## gaseous MoC4F6O4, the monomer of Mo2(O2CCF3)4, from the crystal with space group P-1, 1 formula unit per primitive cell
rev-vdW-DF2 results
electric dipole moment: 0.26 D
minimum harmonic wave number: 9 cm-1